Computed values

According to LAK on r2SCAN geometries, a Zn atom (bonded to 4 O; 2.95 Å from the defect) at an O vacancy holding two H (charge +2; as one H on metal and a hydroxyl; the missing O was bonded to 3 In and 1 Zn; nearest metals In at 2.1 Å, In at 2.1 Å, Zn at 2.5 Å, In at 2.6 Å and Zn at 3.2 Å) in amorphous phase of In-Ga-Zn-O with 2:1:3 cation stoichiometry (remark: such values missed their lab check; a learned potential made the glass) has a ⁶⁷Zn quadrupole coupling constant (C_Q) of 39.9 MHz. At the HSE06 on r2SCAN geometries level, a Zn atom (bonded to 4 O; 2.63 Å from the defect) at an O vacancy with one H 2.3 Å away (charge -1; as H on metal; the missing O was bonded to 1 Ga and 3 Zn; the metals nearest to the vacant site are Zn at 1.3 Å, Ga at 1.5 Å, Zn at 2.0 Å, Zn at 2.4 Å and Zn at 3.5 Å) in amorphous oxide of Ga and Zn in the atomic ratio 1:5 (remark: such values missed their lab check; a learned potential made the glass; metals trap two of the electrons, and in HSE06 such forms are almost never as stable as charge +1; the sign means little, as η is near 1) shows a ⁶⁷Zn quadrupole coupling constant (C_Q) of -17.6 MHz. According to r2SCAN, a Zn atom (bonded to 4 O; 3.67 Å from the defect) (the lower in coupling of 2 such) at interstitial H (charge -1; as H on metal; nearest metals Zn at 1.7 Å, Zn at 1.9 Å, Zn at 2.0 Å, Zn at 3.1 Å and Zn at 3.4 Å) in amorphous In-Ga-Zn oxide (In:Ga:Zn = 1:3:6) (remark: such values missed their lab check; a learned potential made the glass; usually not the lowest form at this charge; includes a lasting rearrangement of the glass) has a ⁶⁷Zn quadrupole coupling constant (C_Q) of 13.8 MHz and an EFG asymmetry parameter η of 0.71.